Cd3 Mg1 O4 [Cmmm], P2/m-ordered by SevenNet-0 (machine-learned potential) → ΔE relative to the Cmmm configuration 0.000 meV per atom
Nb1 S6 Ti1 V1 [Cm], -2.25% uniaxial deformation along [010] by r²SCAN+D3(BJ) → total magnetic moment per atom 0.22 μB/atom
In2 N4 Sc1 Y1 [R3m], (0001) plane strained biaxially by +2% by MACE-MPA-0 (machine-learned potential) → volume 13.5 A^3/atom
C3H9ClSi [P21/m] by SCAN+rVV10 → theoretical energy band gap 6.45 eV
Co1 I3 In1 [C2/m] by rev-vdW-DF2 → total magnetic moment per atom 0.60 μB/atom
Cu2ZnVS4 [I-4], on the lattice of Cu2ZnSnS4 by HSE06 hybrid DFT → maximum atom-resolved spin moment 1.229 μB
C1 Sr3 [Cmme], pressure: 2 GPa by HSE06 hybrid DFT → theoretical energy band gap 0.00 eV
Cd3 Mg2 S3 Se2 [Imm2] by HSE06 hybrid DFT → theoretical smallest valence-to-conduction band gap at the same k-point 2.365 eV
Ge3 Ni1 Pd1 Ru2 Si1 [P1], P1 chemical order, 17% hetero-pairs by HSE12s → DOS within ~0.4 eV of E_F 0.225 states/eV per atom
Mg1 O1 S1 [Imm2] by HSE06 hybrid DFT → heat of formation -1.25 eV atom⁻¹
Gd1 Lu1 O3 [P63/mmc], at the lattice parameters of GdScO3 by mTASK → maximum atom-resolved spin moment 6.756 μB
Fe1 Mn1 Mo1 Zn1 [F-43m], at the lattice parameters of MoMnFeAl by DFT (PBEsol) → Debye temperature Θ_D from the average sound velocity 463.3 K